* 3C-SiC (F-43m, cubic), Cl-on-C substitution, 3C polytype, charge +2, spin 1/2, about Td symmetry, nucleus: Si with 3 C at 1.82 Å and 1 Cl at 2.31 Å, with the most spin, mean of 4 alike: r2SCAN on HSE06 geometries (remark: the cell is far too small for this state; the isotropic part lacks core polarization) ²⁹Si isotropic hyperfine coupling constant -21.3 MHz, axial component b of the ²⁹Si hyperfine tensor (A∥ = a + 2b) -7.33 MHz
* the aqueous reaction H2O + S(GeH3)(GeH2OH) → GeH2(OH)2 + SH(GeH3), undissociated molecules at 1 mol/L in pure water, no explicit solvent: LC-ωPBE-D3(BJ)/SMD//B3LYP-D4 (remark: checked against only a few measurements) ΔG of reaction (25 °C) 9.9 kJ mol⁻¹
* bare Rh(111), O atom (in H2O; bonded to 2 H, and to Rh of the surface) of reacted H2O2 (split into O (on Rh) and H2O (on Rh)), coverage 1.01 per nm²: r2SCAN ΔSCF on r2SCAN+rVV10 geometries (remark: other products may be lower) E$_B$(O 1s) (E$_F$ = 0, calibrated to one experimental line) 533.16 eV
* pristine TiN(100), diethylzinc adsorbed, slab cell with a surface area of 1.16 nm²: r2SCAN+rVV10 shift in the slab cell's dipole moment caused by adsorption (positive end towards vacuum counted as positive) -0.18 e Å, ΔWF upon adsorption 0.26 eV, zero-point correction to the adsorption energy, ΔE$_{ZPE}$ 0.01 eV, ΔS$_{ads}$^harm at 250 °C, 1 bar -176 J/(mol K)
* the aqueous oxidation of the Ga-As bond of Ga(OH)2(H2O)-AsH2 (a cluster model of GaAs) by H2O2, 1 further explicit water, etchant at 1 mol/L, an alternative to the lowest path found, multistep oxidation: ωB97M-V/C-PCM//B3LYP-D4 (remark: this method missed its lab check; rough, as a constrained structure stands in for a saddle; probably too high, as this functional overestimates saddles with a long O-O bond; the metal has fewer neighbors than in many solids, so may react far more easily than its film; the metal may hold too few waters; ωB97M-V's barriers on metals are below measured ones) effective activation Gibbs energy at 25 °C (maximum rise above the lowest preceding minimum, reactants included) 122.6 kJ mol⁻¹
* amorphous Si3N4 with 4.3 NH2 and 4.3 NH per nm², reaction RuO4 → RuO4* (in which the surface's Si-N bond parts) at a full inhibitor layer of CF3COOH (bound by CF3COOH + NH2* → C2O2F3* + NH3; 3.4 per nm²), 1.16 nm² cell, gas at 10 Pa: transition-state theory on optB88-vdW//r2SCAN+rVV10 (remark: not checked against measurements; from a constrained structure, not a true saddle; its edge-sharing tetrahedra may be unusually reactive; one patch of a glass that a learned potential made; the slab has a lower form; with estimated vibrations) Arrhenius E$_a$ of the reaction from the adsorbed state at 250 °C 3.70 eV, decadic logarithm of the rate coefficient in s⁻¹ for reaction out of the adsorbed state at 250 °C -23.3, base-10 logarithm of the reactive sticking coefficient, 250 °C -33.7
* bare (111)-oriented copper surface, ordered monolayer of the alkyne C6H10 (R-C≡CH → RCC* + ½ H2, R = butyl), molecules packed at 3.64 per nm², 1 to a cell: rev-vdW-DF2 (remark: not checked against measurements) average reaction energy per adsorbate (uncoated surface and gas as reference, negative = favourable) -0.98 eV, reaction energy per unit area relative to the uncoated surface and gas-phase molecules (negative = favorable) -3.6 eV/nm², work function of the unfunctionalized surface 5.07 eV
* NO adsorbed on W(110): RPBE//rev-vdW-DF2 (remark: the same calculation in rev-vdW-DF2 missed its lab check; some starts fell apart, so it may be short-lived) adsorption energy E$_{ads}$ (negative = bound) -3.01 eV, formation energy relative to NH$_3$(g), H$_2$O(g) and H$_2$(g) 1.09 eV